{"compound": "IrPS", "space_group": "P2₁3", "system": "+3.6% [001] uniaxial strain", "method": "MS0", "E_strained − E_unstrained [meV/atom]": 25.50, "axial stress under uniaxial loading (tensile positive) [GPa]": 14.84}
{"compound": "Sn₂Zn", "space_group": "C2/m", "method": "DFT-LDA", "formation energy [eV atom⁻¹]": 0.20}
{"compound": "Rh₅Mo", "space_group": "P6̄2m", "system": "cell parameters taken from MoPd₅", "method": "r2SCAN meta-GGA", "ρ_0λ along c [10⁻¹⁶ Ω m²]": 5.203}
{"compound": "ordered Al₀.₅Ga₀.₅PO₄", "space_group": "C2", "method": "r2SCAN+rVV10", "computed smallest direct gap [eV]": 5.702}
{"compound": "V2Ru", "space_group": "P4/mmm", "method": "SevenNet-l3i5 (machine-learned potential)", "B_0 [GPa]": 236}
{"compound": "Ga₂AuLa", "space_group": "R3̄m", "method": "PET-OMAD-S (machine-learned potential)", "mean atomic volume [Å³ per atom]": 21.3}
{"compound": "InAgGeO₄", "space_group": "I4̄", "method": "DFT (PBEsol)", "lowest ω_opt(Γ) (< 0 if imaginary) [cm⁻¹]": 44.41}
{"compound": "Zn2InN", "space_group": "R-3m", "method": "SevenNet-l3i5 (machine-learned potential)", "lowest ω_opt(Γ) (< 0 if imaginary) [cm⁻¹]": 27.77}
{"compound": "Al7InO12", "space_group": "Pm", "method": "DFT-LDA", "harmonic average of the effective mass of holes over crystal directions [m₀]": 3.253}
{"compound": "In3TeS2", "space_group": "C2/m", "method": "HSE06+D3(BJ)", "harmonic average of the effective mass of holes over crystal directions [m₀]": 0.282, "Hill-averaged shear modulus G_H [GPa]": 14.50, "Hill-averaged Young's modulus [GPa]": 37.56, "largest normal-mode wavenumber at the simulation cell's Brillouin-zone center [cm⁻¹]": 309.4, "ΔE_mix vs. R3̄m InTe and R3̄m InS [meV/atom]": 14.45, "Poisson's ratio (Voigt–Reuss–Hill average)": 0.295}
{"compound": "Na4H2O2BrCl", "space_group": "Pm", "method": "HSE06 hybrid DFT", "shortest O–neighbor distance in the first coordination shell [Å]": 0.961, "longest O–neighbour distance in the first coordination sphere [Å]": 0.961}
{"compound": "C₂BrNO", "space_group": "P1̄", "system": "pressure: 1.5 GPa", "method": "DD-PBE0", "computed smallest direct gap [eV]": 5.965}
{"compound": "SnMgP₂O₈", "space_group": "C2/m", "method": "r2SCAN+rVV10", "mean atomic volume [Å³ per atom]": 11.2}
{"compound": "SnSiO3", "space_group": "R-3", "method": "DFT-LDA", "electron effective mass [m₀]": 0.84}
{"compound": "BeAgVO4", "space_group": "I-4", "method": "DFT-LDA", "C33 [GPa]": 111.3, "C44 [GPa]": 26.05, "Poisson's ratio (Voigt–Reuss–Hill average)": 0.353, "aggregate compressional wave velocity V_P [km s⁻¹]": 5.349, "isotropic aggregate V_S [km s⁻¹]": 2.551, "Debye temperature derived from elastic moduli [K]": 371.5}
{"compound": "LaSc₂Si₆", "space_group": "P6/mmm", "method": "PET-OMat-S (machine-learned potential)", "remark": "without LO-TO splitting", "highest-frequency Γ mode without LO–TO splitting [cm⁻¹]": 468}
{"compound": "PbCdSnS3", "space_group": "P3m1", "system": "-0.75% biaxial strain in the (0001) plane", "method": "r2SCAN meta-GGA", "lowest ω_opt(Γ) (< 0 if imaginary) [cm⁻¹]": 46.08}
{"compound": "ordered Cd₀.₅Zn₀.₅Se₀.₅Te₀.₅", "space_group": "P3m1", "system": "-4.5% (0001) biaxial strain", "method": "Stillinger-Weber (force field)", "remark": "without LO-TO splitting", "highest-frequency Γ mode without LO–TO splitting [cm⁻¹]": 323}
{"compound": "MnAuCaSi₂", "space_group": "I4̄m2", "method": "N12", "magnetization M [μ_B/atom]": 0.52}
{"compound": "MgBiS2I", "space_group": "C2/m", "method": "r2SCAN meta-GGA", "average distance from I to its 2 nearest neighbors [Å]": 2.827}
{"compound": "ordered AlP₀.₂As₀.₈", "space_group": "I4̄m2", "method": "GW (G0W0 from HSE06)", "computed smallest direct gap [eV]": 2.193}
{"compound": "AgCuZr", "space_group": "I4mm", "method": "PET-OMAD-S (machine-learned potential)", "formation energy [eV atom⁻¹]": -0.08}
{"compound": "ordered Ba₁.₅Sr₀.₅ZnAsSb", "space_group": "Pm", "method": "r2SCAN meta-GGA", "lowest ω_opt(Γ) (< 0 if imaginary) [cm⁻¹]": 37.62}
{"compound": "ScAsO₄", "space_group": "P2₁/c", "method": "PET-OMAD-S (machine-learned potential)", "mean atomic volume [Å³ per atom]": 10.6}